Simulation summary

Formula & Symmetry & Method & Remark & Result \\
\hline
Pd6AgSb & P4/mmm & r2SCAN & - & nearest neighbours (Pd–Pd) 2.78 Å; nearest neighbours (Pd–Ag) 2.80 Å; nearest neighbours (Pd–Sb) 2.80 Å \\
Tl4V2O7 (thallium pyrovanadate) & No. 164 & r²SCAN shifted to the HSE06 gap & - & refractive index at 589 nm (across c) 2.46; refractive index at 589 nm (along c) 2.26 \\
Ti4CuC2S & P-6m2 & r2SCAN & - & density 5.08 g/cm³ \\
Cl2 I4 In2 U1 & No. 12 & r²SCAN+rVV10 & - & electrons per atom (filled shells, I 5p) 5.2; band centre from the valence band top (filled shells, I 5p) -2.11 eV; electrons per atom (filled shells, Cl 3p) 5.3; band centre from the valence band top (filled shells, Cl 3p) -3.39 eV \\
Cu8Ge2As & Immm & r2SCAN & - & absorption of a small sphere in water (400 to 700 nm) 16 μm²/μm³; absorption of a small sphere in water (700 to 1350 nm) 6.3 μm²/μm³ \\
La6 P2 S3 Te1 & No. 12 & r²SCAN+rVV10 & - & bulk modulus 78 GPa \\
Ga1 Ni1 U1 & No. 189 & r2SCAN & - & permittivity at 633 nm (ε1) 2.9; permittivity at 633 nm (ε2) 28 \\
ZnAs (zinc monoarsenide) & No. 8 & r2SCAN & metallic, and in good metals electrons carry most of the heat & bulk over shear modulus 2.20; longitudinal sound speed 4.26 km/s; transverse sound speed 2.27 km/s; mean sound speed 2.53 km/s; Debye temperature 275 K; minimum lattice thermal conductivity 0.65 W/(m K) \\